Calculated properties

amorphous Si3N4 with 4.3 NH2 and 4.3 NH per nm², reaction N-H* + Hf(NMe2)4 → N-Hf(NMe2)3* + HNMe2 (Hf(NMe2)4 = tetrakis(dimethylamido)hafnium) at a full inhibitor layer of acetylacetone (enol) (bound by Hacac + NH2* → C5H7O2* + NH3; 3.4 per nm²), less one molecule per cell,, 1.16 nm² cell / ωB97M-V//r²SCAN+rVV10 (remark: not checked against measurements; its edge-sharing tetrahedra may be unusually reactive; one patch of a glass that a learned potential made; the slab has a lower form) / ΔE_TS (vs. separated reactants): 1.04 eV / activation barrier from the adsorbed state: 2.15 eV / change in transition-state energy on inhibition, inhibited minus uninhibited, most favourable site on each surface: 2.03 eV / reaction energy to the adsorbed products, relative to the separated reactants: 0.42 eV / E(separated products) − E(separated reactants): 0.37 eV
bare Cu(111), reaction Ru(tmm)(CO)3 → Ru(tmm)(CO)2* + CO* (Ru(tmm)(CO)3 = tricarbonyl(trimethylenemethane)ruthenium) at a full inhibitor layer of butanethiol (bound by BuSH → C4H9S* + ½ H2; 6.1 per nm²), less one molecule per cell,, 1.48 nm² cell / optB88-vdW//r²SCAN+rVV10 (remark: not checked against measurements; from a constrained structure, not a true saddle; the inhibitors move aside, over an unknown barrier) / ΔE_TS (vs. separated reactants): 2.47 eV / activation barrier from the adsorbed state: 3.23 eV / change in transition-state energy on inhibition, inhibited minus uninhibited, most favourable site on each surface: 2.51 eV